First-principles data

Ce-doped polar orthorhombic (Pca2_1) HfO2 with Ce on 6.25% of cation sites, the dopants filling adjacent cation planes normal to the polar phase's c axis in turn, Hf30Ce2O64 cell at zero stress, coherent polarization reversal via the tetragonal structure | DFT-LDA (remark: the same calculation in r2SCAN+rVV10 missed its lab check; real films switch at far lower fields) | ideal coercive field from the steepest point of the switching energy profile, forward 15.3 MV/cm | backward intrinsic coercive field (maximum-slope estimate from the switching path) 15.4 MV/cm
vacancy-compensated Yb-doped Pca2₁ Hf0.5Zr0.5O2, Yb on 12.5% of cation sites and vacancies on 3.12% of O sites, σ = 0, one Hf14Zr14Yb4O62 SQS supercell, coherent polarization reversal with polar/spacer layer exchange | GGA-PBEsol (remark: the same calculation in r2SCAN+rVV10 missed its lab check; real films switch at far lower fields) | ideal coercive field from the steepest point of the switching energy profile, forward 5.9 MV/cm | backward intrinsic coercive field (maximum-slope estimate from the switching path) 2.7 MV/cm
vacancy-compensated Y-doped Pca2₁ Hf0.5Zr0.5O2, Y on 6.25% of cation sites and vacancies on 1.56% of O sites, (111) thin film, in-plane biaxial strain 0%, one Hf15Zr15Y2O63 quasirandom supercell, homogeneous ferroelectric switching along the Pbcm path in which O²⁻ penetrates the cation planes | r²SCAN (remark: the same calculation in r2SCAN+rVV10 missed its lab check; real films switch at far lower fields) | ideal coercive field from the steepest point of the switching energy profile, forward 18.1 MV/cm | backward intrinsic coercive field (maximum-slope estimate from the switching path) 17.3 MV/cm
wurtzite GaN with Mg on 2.08% of the cation sites and O on 2.08% of the anion sites, stress-free, one quasi-random Ga47MgN47O cell, uniform polarization reversal through the layered hexagonal structure | GGA-PBEsol (remark: the same calculation in r2SCAN+rVV10 missed its lab check; real films switch at far lower fields) | ideal coercive field from the steepest point of the switching energy profile, forward 38.5 MV/cm | backward intrinsic coercive field (maximum-slope estimate from the switching path) 38.7 MV/cm
polar orthorhombic (Pca21) ZrO2 with Y on 6.25% of the cation sites and compensating vacancies on 1.56% of the O sites, with the dopants filling adjacent cation planes in turn, normal to the polar phase's c axis, stress-free, Zr30Y2O63 cell, uniform polarization reversal with the polar and spacer layers swapping roles | r2SCAN+rVV10 (remark: this method missed its lab check; real films switch at far lower fields) | ideal coercive field from the steepest point of the switching energy profile, forward 6.3 MV/cm | backward intrinsic coercive field (maximum-slope estimate from the switching path) 5.7 MV/cm
Pca2₁ HfO2 with In on 12.5% and Nb on 12.5% of the cation sites, zero stress, one Hf24In4Nb4O64 SQS supercell, coherent switching path through the t-phase | r²SCAN (remark: the same calculation in r2SCAN+rVV10 missed its lab check; the tetragonal structure is no minimum here, so the path may pass by others; real films switch at far lower fields) | ideal coercive field from the steepest point of the switching energy profile, forward 12.4 MV/cm | backward intrinsic coercive field (maximum-slope estimate from the switching path) 12.9 MV/cm
wz-AlN:Mg,Zr with 12.5% Mg and 12.5% Zr as percentages of all cation sites, zero stress, single Al36Mg6Zr6N48 SQS, homogeneous polarization switching via the nonpolar h-BN-like phase | r2SCAN+rVV10 (remark: this method missed its lab check; real films switch at far lower fields) | ideal coercive field from the steepest point of the switching energy profile, forward 17.3 MV/cm | backward intrinsic coercive field (maximum-slope estimate from the switching path) 17.3 MV/cm
noncentrosymmetric orthorhombic Pca2₁ polymorph of ZrO2, coherent (nucleation-free) switching with polar-spacer role reversal, (111) film, +1% biaxial strain | r2SCAN+rVV10 (remark: this method missed its lab check; real films switch at far lower fields) | ideal coercive field from the steepest point of the switching energy profile, forward 10.3 MV/cm | backward intrinsic coercive field (maximum-slope estimate from the switching path) 10.3 MV/cm
wurtzite Al0.67Sc0.33N with 8.33% Y on the cation sublattice, biaxially strained (+2%) (0001) film, single Al28Sc16Y4N48 SQS, coherent polarization reversal through the layered hexagonal phase | DFT-LDA (remark: the same calculation in r2SCAN+rVV10 missed its lab check; real films switch at far lower fields) | ideal coercive field from the steepest point of the switching energy profile, forward 10.0 MV/cm | backward intrinsic coercive field (maximum-slope estimate from the switching path) 10.0 MV/cm
ZrO2:Ge (Pca2₁, Ge on 6.25% of cation sites), (001)-oriented film at -3% epitaxial strain, biaxial, one Zr30Ge2O64 special quasirandom structure, uniform switching in which polar layers become spacers and vice versa | r2SCAN+rVV10 (remark: this method missed its lab check; real films switch at far lower fields) | ideal coercive field from the steepest point of the switching energy profile, forward 7.7 MV/cm | backward intrinsic coercive field (maximum-slope estimate from the switching path) 7.7 MV/cm
vacancy-compensated Be-doped Pca2₁ Hf0.5Zr0.5O2, Be on 3.12% of cation sites and vacancies on 1.56% of O sites, zero stress, one Zr16Hf15BeO63 SQS supercell, coherent switching path through the t-phase | r2SCAN+rVV10 (remark: this method missed its lab check; real films switch at far lower fields) | ideal coercive field from the steepest point of the switching energy profile, forward 13.0 MV/cm | backward intrinsic coercive field (maximum-slope estimate from the switching path) 10.3 MV/cm
Hf0.5Zr0.5O2 (polar orthorhombic, No. 29) doped with Al on 12.5% of cation sites and F on 6.25% of anion sites, zero stress, one Hf14Zr14Al4O60F4 SQS supercell, coherent switching path through the t-phase | DFT-LDA (remark: the same calculation in r2SCAN+rVV10 missed its lab check; a more distorted form of the stress-free polar phase is lower; the tetragonal structure is distorted; real films switch at far lower fields) | ideal coercive field from the steepest point of the switching energy profile, forward 16.4 MV/cm | backward intrinsic coercive field (maximum-slope estimate from the switching path) 16.0 MV/cm
wurtzite Al0.75Sc0.25N with Si on 12.5% of the cation sites and compensating vacancies on 4.17% of the cation sites, stress-free, one quasi-random Al28Sc12Si6N48 cell, uniform polarization reversal through the layered hexagonal structure | r2SCAN+rVV10 (remark: this method missed its lab check; real films switch at far lower fields) | ideal coercive field from the steepest point of the switching energy profile, forward 20.7 MV/cm | backward intrinsic coercive field (maximum-slope estimate from the switching path) 21.4 MV/cm
wz-Ga0.75Sc0.25N containing compensating V_cation (4.17% of cation sites) and V_N (4.17% of N sites), zero stress, single Ga34Sc12N46 SQS, homogeneous polarization switching via the nonpolar h-BN-like phase | DFT-LDA (remark: the same calculation in r2SCAN+rVV10 missed its lab check; includes an atom's hop to another site; real films switch at far lower fields) | ideal coercive field from the steepest point of the switching energy profile, forward 30.1 MV/cm | backward intrinsic coercive field (maximum-slope estimate from the switching path) 30.1 MV/cm
orthorhombic Pca2_1 Hf0.5Zr0.5O2 with Ga and Sc on 6.25% and 6.25% of the cation sites and compensating V_O on 3.12% of the O sites, zero stress, one Hf14Zr14Ga2Sc2O62 SQS supercell, coherent switching path through the t-phase | GGA-PBEsol (remark: the same calculation in r2SCAN+rVV10 missed its lab check; a more distorted form of the stress-free polar phase is lower; includes an atom's hop to another site; real films switch at far lower fields) | ideal coercive field from the steepest point of the switching energy profile, forward 13.7 MV/cm | backward intrinsic coercive field (maximum-slope estimate from the switching path) 10.7 MV/cm
wurtzite Al0.67Sc0.33N alloyed with Ca at 8.33% of the metal sites and O at 8.33% of the non-metal sites, zero stress, single Al28Sc16Ca4N44O4 SQS, homogeneous polarization switching via the nonpolar h-BN-like phase | DFT-LDA (remark: the same calculation in r2SCAN+rVV10 missed its lab check; real films switch at far lower fields) | ideal coercive field from the steepest point of the switching energy profile, forward 9.3 MV/cm | backward intrinsic coercive field (maximum-slope estimate from the switching path) 8.4 MV/cm
wz-AlN:Be,Hf with 16.7% Be and 16.7% Hf as percentages of all cation sites, zero stress, single Al32Be8Hf8N48 SQS, homogeneous polarization switching via the nonpolar h-BN-like phase | DFT-LDA (remark: the same calculation in r2SCAN+rVV10 missed its lab check; real films switch at far lower fields) | ideal coercive field from the steepest point of the switching energy profile, forward 15.7 MV/cm | backward intrinsic coercive field (maximum-slope estimate from the switching path) 15.1 MV/cm
polar orthorhombic (Pca21) HfO2 with Sr on 3.12% of the cation sites and compensating vacancies on 1.56% of the O sites, (111) film at 0% biaxial strain, one quasi-random Hf31SrO63 cell, uniform polarization reversal through the tetragonal structure | DFT-LDA (remark: the same calculation in r2SCAN+rVV10 missed its lab check; the tetragonal structure is distorted; real films switch at far lower fields) | ideal coercive field from the steepest point of the switching energy profile, forward 18.3 MV/cm | backward intrinsic coercive field (maximum-slope estimate from the switching path) 12.5 MV/cm
Pca2₁ Hf0.5Zr0.5O2 with Lu on 12.5% and Ta on 12.5% of the cation sites, cell relaxed to zero stress, single Hf12Zr12Lu4Ta4O64 SQS, all units switched together through Pbcm, oxygen penetrating the cation planes | GGA-PBEsol (remark: the same calculation in r2SCAN+rVV10 missed its lab check; real films switch at far lower fields) | ideal coercive field from the steepest point of the switching energy profile, forward 17.0 MV/cm | backward intrinsic coercive field (maximum-slope estimate from the switching path) 17.8 MV/cm
Pca2₁ HfO2 with In on 6.25% and Ta on 6.25% of the cation sites, σ = 0, one Hf28In2Ta2O64 SQS supercell, coherent polarization reversal with polar/spacer layer exchange | DFT-LDA (remark: the same calculation in r2SCAN+rVV10 missed its lab check; real films switch at far lower fields) | ideal coercive field from the steepest point of the switching energy profile, forward 19.3 MV/cm | backward intrinsic coercive field (maximum-slope estimate from the switching path) 18.7 MV/cm
noncentrosymmetric orthorhombic Pca2₁ polymorph of HfO2, (001) orientation, 0% biaxial strain, uniform P reversal, SA pathway (O across the cation planes) via Pbcm | r²SCAN (remark: the same calculation in r2SCAN+rVV10 missed its lab check; real films switch at far lower fields) | ideal coercive field from the steepest point of the switching energy profile, forward 18.5 MV/cm | backward intrinsic coercive field (maximum-slope estimate from the switching path) 18.6 MV/cm
Pca2₁ Hf0.5Zr0.5O2 with Sc on 12.5% and Nb on 12.5% of the cation sites, σ = 0, one Hf12Zr12Sc4Nb4O64 SQS supercell, coherent polarization reversal with polar/spacer layer exchange | GGA-PBEsol (remark: the same calculation in r2SCAN+rVV10 missed its lab check; another path to the same state is lower; real films switch at far lower fields) | ideal coercive field from the steepest point of the switching energy profile, forward 13.1 MV/cm | backward intrinsic coercive field (maximum-slope estimate from the switching path) 13.5 MV/cm
polar orthorhombic (Pca21) Hf0.5Zr0.5O2 with Ge on 6.25% of the cation sites, (001) film at -3% biaxial strain, one quasi-random Hf15Zr15Ge2O64 cell, uniform polarization reversal with oxygen crossing the cation planes, through Pbcm | DFT-LDA (remark: the same calculation in r2SCAN+rVV10 missed its lab check; real films switch at far lower fields) | ideal coercive field from the steepest point of the switching energy profile, forward 13.2 MV/cm | backward intrinsic coercive field (maximum-slope estimate from the switching path) 13.3 MV/cm
polar o-HfO2 (Pca2_1) with a cation sublattice that is 12.5% Mo and 6.25% vacant, the vacancies compensating the Mo, σ = 0, one Hf26Mo4O64 SQS supercell, coherent polarization reversal with polar/spacer layer exchange | GGA-PBEsol (remark: the same calculation in r2SCAN+rVV10 missed its lab check; real films switch at far lower fields) | ideal coercive field from the steepest point of the switching energy profile, forward 12.1 MV/cm | backward intrinsic coercive field (maximum-slope estimate from the switching path) 6.5 MV/cm